When the (001) facet of bismuth disulfide (#12) is calculated with r2SCAN+rVV10, the semilocal electron affinity is 3.89 eV and the semilocal ionisation energy is 5.21 eV. We ran HSE06+D3 on pyrochlore Bi2Sn2O7 (Fd-3m) and found that its magnetic moment is 0.00 μB per atom. We ran HSE06 on KSbP2Se6 (#4) and found that its computed band gap is 2.58 eV. We ran G0W0@r2SCAN on Sm3ErO6 (#148) (remark: 4f levels left out) and found that its computed band gap by G0W0 is 6.05 eV.